Ni7Zn [Fm-3m]; PBEsol+SOC; mean density of states in a window of roughly ±0.2 eV centred on EF: 1.267 states/eV per atom; maximum site-projected spin moment: 0.472 μB; magnitude of the largest atomic orbital magnetic moment: 0.039 μB
orthorhombic MgSn5 [Cmmm, #65]; BEEF-vdW; mean density of states in a window of roughly ±0.2 eV centred on EF: 0.490 states/eV per atom